Calculated properties

DFT (r2SCAN) run on PuPdIn [P63/mmc] finished: magnetic moment = 0.0 μB per atom
r2SCAN+U+rVV10 run on Co9FeO20 [P-1] finished: magnetic moment = 0.0 μB per atom
r2SCAN+U run on Sr2InUO6 [P21/c] finished: magnetic moment = 0.0 μB per atom
DFT (r2SCAN) run on Cr3MnAs4 [P2/m] finished: magnetic moment = 1.6 μB per atom